KInSe2 (space group P-3m1) / PBEsol / heat of formation -0.8 eV/atom
La2Ni2Al intermetallic (space group Immm, no. 71) / MACE-MPA-0 (machine-learned potential) / heat of formation -0.5 eV/atom
Li2SnSSe2 (space group Imm2, no. 44) / TPSS (remark: doubtful: it includes the strain energy of another functional's geometry) / heat of formation -0.9 eV/atom
Mo2SiP (space group P4mm) / PET-OMat-S (machine-learned potential) / heat of formation -0.4 eV/atom
MgCd3Te4 (space group I-42m) / LAK / heat of formation -0.7 eV/atom
Cs2SeF2Br3Cl (space group Fmm2) / PBEsol / heat of formation -1.5 eV/atom
InB3P3As (space group P3m1, no. 156) / SCAN+rVV10 / heat of formation -0.1 eV/atom
beryllium zinc selenide BeZn4Se5 (space group I-4m2, no. 119) / PBEsol / heat of formation -0.7 eV/atom
manganese titanium fluoride MnTiF6 (space group R-3, no. 148) / AM05 / heat of formation -3.0 eV/atom
stannite-type CuMn2InSe4 (space group I-42m, no. 121) / r2SCAN / heat of formation -0.8 eV/atom
CsAuTeSe2 (space group C2/c, no. 15) / r2SCAN+D3(BJ)-ATM / heat of formation -0.6 eV/atom
ZnCuSn2P3Sb (space group P1, no. 1) / PBEsol / heat of formation 0.0 eV/atom
CaSiF6 (space group Fm-3m, no. 225) / HSE06 / heat of formation -3.7 eV/atom; vs experiment: CaSiF6 (tetragonal): formation enthalpy = -2824 kJ/mol (298.15 K)
Sr2SeH2 (space group P-3m1, no. 164) / HSE06 / heat of formation -1.2 eV/atom
sodium barium strontium antimonide Na2BaSrSb2 (space group P-4m2, no. 115) / PET-OMAD-S (machine-learned potential) / heat of formation -0.8 eV/atom
ordered HgSe0.25Te0.75 (space group Pmm2, no. 25) / r2SCAN / heat of formation -0.2 eV/atom
InGa2AlP4 (space group Pmm2) / PET-MAD-S 1.6 (machine-learned potential) / heat of formation -0.5 eV/atom
palladium silicide Pd2Si (space group Fm-3m, no. 225) / PBEsol / heat of formation -0.7 eV/atom; vs experiment: Pd2Si (P-62m): formation enthalpy = -240 kJ/mol (298 K)
CaLa intermetallic (space group P4/nmm, no. 129) / HSE06 (remark: doubtful: it includes the strain energy of another functional's geometry) / heat of formation 0.1 eV/atom
Ga2Al3As5 (space group R3m) / SG4 / heat of formation -0.3 eV/atom
tantalum niobium hafnium nitride TaNb2HfN4 (space group Pmm2, no. 25) / PET-OMAD-S (machine-learned potential) / heat of formation -1.4 eV/atom
TaMo3S4Se2Te2 (space group P3m1, no. 156) / HSE06+D3(BJ) / heat of formation -0.8 eV/atom
Ti2MoS4Se2 (space group P-6m2, no. 187) / rVV10 / heat of formation -1.1 eV/atom
calcium gold silicide CaAuSi2 (space group P63/mmc, no. 194) / AM05 / heat of formation -0.3 eV/atom
Cs2Rb4OTe2 (space group C2/m) / SevenNet-l3i5 (machine-learned potential) / heat of formation -1.0 eV/atom
HfPt2Ni intermetallic (space group I4/mmm, no. 139) / rev-vdW-DF2 / heat of formation -0.9 eV/atom
ScHgGaAl intermetallic (space group Pmmm, no. 47) / MS-PBEl (remark: doubtful: it includes the strain energy of another functional's geometry) / heat of formation -0.5 eV/atom
titanium tantalum silicide TiTa2Si6 (space group C222, no. 21) / r2SCAN / heat of formation -0.5 eV/atom
Na2ScSbS4 (space group P2/m, no. 10) / r2SCAN / heat of formation -1.4 eV/atom
Rb2ZrClI2Br3 (space group Fmm2, no. 42) / HSE06 / heat of formation -1.8 eV/atom
cadmium mercury zinc selenide CdHg2Zn2Se5 (space group R3m, no. 160) / LDA / heat of formation -0.4 eV/atom
hafnium aluminum boride Hf2AlB6 (space group P6/mmm, no. 191) / HSE06 / heat of formation -0.7 eV/atom